Calculated properties

trigonal Y2CF2 (P-3m1) by SevenNet-0 (machine-learned potential) => G_VRH 43.73 GPa, Hill-averaged Young's modulus 117.3 GPa, elastic stiffness constant C11 212.1 GPa, elastic stiffness constant C12 122.0 GPa, elastic stiffness constant C13 100.5 GPa, elastic stiffness constant C33 118.8 GPa
orthorhombic HgMg3Se2Te2 (Amm2) by PET-OMat-S (machine-learned potential) => G_VRH 13.31 GPa, Hill-averaged Young's modulus 35.80 GPa, Poisson's ratio (Hill) 0.345, polycrystalline P-wave velocity 3.515 km s⁻¹, isotropic aggregate VS 1.710 km s⁻¹, elastic Debye temperature θD 181.4 K
tetragonal Mn3SrO4 (P4/mmm) by MACE-MPA-0 (machine-learned potential) => G_VRH 36.82 GPa, Hill-averaged Young's modulus 94.84 GPa, elastic stiffness constant C11 265.5 GPa, elastic stiffness constant C12 59.82 GPa, elastic stiffness constant C13 15.18 GPa, elastic stiffness constant C33 81.53 GPa
Ag5Al3 (P3m1) by r2SCAN => G_VRH 33.26 GPa, Hill-averaged Young's modulus 89.97 GPa, elastic stiffness constant C11 144.7 GPa, elastic stiffness constant C12 91.15 GPa, elastic stiffness constant C13 65.72 GPa, elastic stiffness constant C33 180.9 GPa
monoclinic V2MgO2F8 (C2/m) by PET-OMAD-S+D3(BJ) (machine-learned potential) => G_VRH 10.54 GPa, Hill-averaged Young's modulus 27.40 GPa, Poisson's ratio (Hill) 0.300
hexagonal In2Mo2C (P6_3/mmc) by PET-OMAD-S (machine-learned potential) => G_VRH 46.63 GPa, Hill-averaged Young's modulus 124.8 GPa, elastic stiffness constant C11 205.9 GPa, elastic stiffness constant C12 92.71 GPa, elastic stiffness constant C13 74.11 GPa, elastic stiffness constant C33 270.7 GPa
cubic GaHf4Se8 (F-43m) by SevenNet-0 (machine-learned potential) => G_VRH 10.59 GPa, Hill-averaged Young's modulus 28.83 GPa, elastic stiffness constant C11 41.69 GPa, elastic stiffness constant C12 30.94 GPa, elastic stiffness constant C44 16.64 GPa, Poisson's ratio (Hill) 0.361
tetragonal Mo8Nb (I4/mmm) by MACE-MPA-0 (machine-learned potential) => G_VRH 107.9 GPa, Hill-averaged Young's modulus 289.6 GPa, elastic stiffness constant C11 526.2 GPa, elastic stiffness constant C12 197.2 GPa, elastic stiffness constant C13 192.5 GPa, elastic stiffness constant C33 523.2 GPa
rhombohedral Nb6C3N (R3) by PET-MAD-S 1.6 (machine-learned potential) => G_VRH 114.0 GPa, Hill-averaged Young's modulus 292.6 GPa, elastic stiffness constant C11 365.6 GPa, elastic stiffness constant C12 141.8 GPa, elastic stiffness constant C13 164.3 GPa, elastic stiffness constant C33 353.8 GPa
monoclinic C6H6Te6 (P2_1/c) by rVV10 => G_VRH 5.37 GPa, Hill-averaged Young's modulus 14.31 GPa, Poisson's ratio (Hill) 0.331
Zr2VAu (P4/mmm) by MACE-MPA-0 (machine-learned potential) => G_VRH 30.85 GPa, Hill-averaged Young's modulus 83.39 GPa, elastic stiffness constant C11 154.0 GPa, elastic stiffness constant C12 74.92 GPa, elastic stiffness constant C13 80.00 GPa, elastic stiffness constant C33 94.24 GPa
orthorhombic CdLaCsSe3 (Cmcm) by PET-MAD-S 1.6+D3(BJ) (machine-learned potential) => G_VRH 14.00 GPa, Hill-averaged Young's modulus 34.81 GPa, Poisson's ratio (Hill) 0.243, polycrystalline P-wave velocity 2.828 km s⁻¹, isotropic aggregate VS 1.647 km s⁻¹, elastic Debye temperature θD 169.1 K
Zr2PtPd3Si4 (P-4m2) by PET-OMat-S (machine-learned potential) => G_VRH 36.73 GPa, Hill-averaged Young's modulus 102.2 GPa, elastic stiffness constant C11 202.5 GPa, elastic stiffness constant C12 131.1 GPa, elastic stiffness constant C13 134.2 GPa, elastic stiffness constant C33 198.8 GPa
rhombohedral VScMg2O6 (R3) by SevenNet-l3i5 (machine-learned potential) => G_VRH 61.48 GPa, Hill-averaged Young's modulus 160.0 GPa, elastic stiffness constant C11 248.9 GPa, elastic stiffness constant C12 120.4 GPa, elastic stiffness constant C13 72.56 GPa, elastic stiffness constant C33 199.7 GPa
triclinic Cu2PbSr3O6 (P-1), P-1 site ordering, fraction of unlike pairs = 44% by SevenNet-l3i5 (machine-learned potential) => G_VRH 44.25 GPa, Hill-averaged Young's modulus 114.8 GPa, highest Γ-point phonon frequency of the simulation cell 494.9 cm^-1, energy per atom referenced to the C2 atomic arrangement 0.621 meV atom⁻¹, Poisson's ratio (Hill) 0.297, polycrystalline P-wave velocity 4.899 km s⁻¹
rhombohedral Bi2Sr3S4Te2 (R-3m) by SevenNet-l3i5+D3(BJ) (machine-learned potential) => G_VRH 21.44 GPa, Hill-averaged Young's modulus 55.17 GPa, elastic stiffness constant C11 73.92 GPa, elastic stiffness constant C12 27.68 GPa, elastic stiffness constant C13 31.82 GPa, elastic stiffness constant C33 58.94 GPa